Simulation summary

Task: estimate the HSE06 on r2SCAN geometries result for a Zn atom (with a share of the trapped electrons; neighbours O at 1.91, 1.93 and 2.45 Å; nearest metal Ga at 2.39 Å; 2.9 Å from the defect) at interstitial H (charge -1; as a hydroxyl; nearest metals Ga at 2.5 Å, Zn at 2.6 Å, Ga at 2.7 Å, Zn at 2.7 Å and Zn at 2.9 Å) in Ga-Zn-O in the amorphous phase (Ga:Zn at. ratio 2:1) (remark: such values missed their lab check; a learned potential made the glass; metals trap two of the electrons; includes a lasting rearrangement of the glass).
Answer: C_Q(⁶⁷Zn) 45.4 MHz and electric field gradient asymmetry parameter 0.32